indium monosulfide (Pnnm), temperature: 300 | PBEsol | κ_lat,c (300 K, BTE, PBEsol): 5.88 W/mK
IrGa4Al (I4/mcm) | r2SCAN | computed band gap Eg: 0.00 eV
AuPS4 (P-1) | HSE06 | computed minimum vertical gap between the valence and conduction bands: 2.24 eV
In4SnSe4 (Pa-3) | r2SCAN | crystallographic density Dx: 5.52 g/cm^3 | signed distance to the hull of all other phases (positive above): -9 meV atom⁻¹ | cohesive energy of the solid: 3.17 eV/atom